Computed values

At the r²SCAN level, CaAu4Al2 (I4/mmm) shows an average QTAIM charge of Ca of 1.44 e, an average QTAIM charge of Au of -1.12 e and an average QTAIM charge of Al of 1.52 e.